DFT results

| Formula | Space group | Case | Functional | Remark | Computed lowest direct band-gap energy E<sub>dir</sub> [eV] |
|---|---|---|---|---|---|
| cubic MgPb<sub>2</sub>TeO<sub>6</sub> | - | +1.5% biaxial strain in the (001) plane | B3LYP | doubtful: the step to a band edge, which was taken from another method's bands, may not hold here | 4.460 |
| tetragonal Mg<sub>6</sub>CdZnO<sub>8</sub> | P4/mmm, tetragonal | +2% uniaxial strain along [001] | GLLB-SC | - | 4.752 |